First-principles data

At the DFT (r2SCAN) level, the fcc Cu(001) / Si-terminated C11b MoSi2(001) junction (listed from the bottom up, matched at 8:5 surface cells, strained by up to 0.1%, each crystal's close-packed rows turned from the last one's by 18°) (remark: this method missed its lab check; an idealized interface; it has moments that may be an artifact) shows a work of adhesion (between the lower Cu and the upper MoSi2) of 2.93 J/m².